{"compound": "a-As₂₄Se₅₆.₂Te₁₉.₈", "method": "r2SCAN+D3", "remark": "a learned potential made the glass", "formation energy [eV/atom]": 0.0218}
{"compound": "a-Si₀.₈₇Al₀.₁₃OxNy (N/(N+O) = 0.23)", "method": "r²SCAN", "remark": "a learned potential made the glass", "formation energy [eV/atom]": -2.41}
{"compound": "amorphous As45Ga13Te42", "method": "r2SCAN+D3", "remark": "a learned potential made the glass", "formation energy [eV/atom]": 0.00106}
{"compound": "a-As₂₇Ge₈Sb₁₆Se₈.₈Te₄₀.₂", "method": "r2SCAN+D3", "remark": "a learned potential made the glass", "formation energy [eV/atom]": 0.0314}
{"compound": "amorphous Si63Al37 oxide", "method": "r²SCAN", "remark": "a learned potential made the glass", "formation energy [eV/atom]": -2.969}
{"compound": "amorphous Ge30As11Si10Se49", "method": "r2SCAN+D3", "remark": "a learned potential made the glass", "formation energy [eV/atom]": -0.165}
{"compound": "95SiO₂·5TiO₂ glass", "method": "r²SCAN", "remark": "a learned potential made the glass", "formation energy [eV/atom]": -2.934}
{"compound": "a-La₀.₅Si₀.₅O₁.₇₅", "method": "r²SCAN", "remark": "a learned potential made the glass", "formation energy [eV/atom]": -3.363}
{"compound": "amorphous Ge12As11Te42.4S34.6", "method": "r2SCAN+D3", "remark": "a learned potential made the glass", "formation energy [eV/atom]": -0.0367}
{"compound": "a-Al₀.₃₈Si₀.₃₃La₀.₂₉O₁.₆₆₅", "method": "r²SCAN", "remark": "a learned potential made the glass", "formation energy [eV/atom]": -3.255}
{"compound": "amorphous Si39Sr39Ta22 oxynitride with 23% N", "method": "r²SCAN", "remark": "a learned potential made the glass", "formation energy [eV/atom]": -2.647}
{"compound": "a-Ge₁₈Sb₉Se₁₃.₁Te₅₉.₉", "method": "r2SCAN+D3", "remark": "a learned potential made the glass", "formation energy [eV/atom]": 0.00448}
{"compound": "a-Ge₃₃Se₁₃.₈Si₁₄Te₃₉.₂", "method": "r2SCAN+D3", "remark": "a learned potential made the glass", "formation energy [eV/atom]": -0.00903}
{"compound": "a-As₁₀Ge₂₁Sb₁₈Se₅₁", "method": "r2SCAN+D3", "remark": "a learned potential made the glass", "formation energy [eV/atom]": -0.122}
{"compound": "amorphous Al51Si49 oxynitride with 11% N", "method": "r²SCAN", "remark": "a learned potential made the glass", "formation energy [eV/atom]": -2.75}
{"compound": "amorphous Si90Sr10 oxynitride with 27% N", "method": "r²SCAN", "remark": "a learned potential made the glass", "formation energy [eV/atom]": -2.364}
{"compound": "a-Si₀.₄₉Mg₀.₄₂Ta₀.₀₉O₁.₆₂₅", "method": "r²SCAN", "remark": "a learned potential made the glass", "formation energy [eV/atom]": -2.924}
{"compound": "a-Si₀.₆₆Al₀.₃₄O₁.₈₃", "method": "r²SCAN", "remark": "a learned potential made the glass", "formation energy [eV/atom]": -2.968}
{"compound": "a-Ge₉S₈₂Si₉", "method": "r2SCAN+D3", "remark": "a learned potential made the glass", "formation energy [eV/atom]": -0.218}
{"compound": "a-Ge₂₇Sb₂₅Te₄₈", "method": "r2SCAN+D3", "remark": "a learned potential made the glass", "formation energy [eV/atom]": 0.0356}
{"compound": "a-Mg₀.₆₅Si₀.₃₅O₁.₃₅", "method": "r²SCAN", "remark": "a learned potential made the glass", "formation energy [eV/atom]": -2.914}
{"compound": "a-Si₀.₄₉La₀.₃₇Al₀.₁₄O₁.₇₄₅", "method": "r²SCAN", "remark": "a learned potential made the glass", "formation energy [eV/atom]": -3.276}
{"compound": "a-Si₀.₃₉Al₀.₃Mg₀.₁₉Ta₀.₁₂OxNy (N/(N+O) = 0.2)", "method": "r²SCAN", "remark": "a learned potential made the glass", "formation energy [eV/atom]": -2.573}
{"compound": "a-Si₀.₆₅Ta₀.₂₁La₀.₁₄O₂.₀₃₅", "method": "r²SCAN", "remark": "a learned potential made the glass", "formation energy [eV/atom]": -3.026}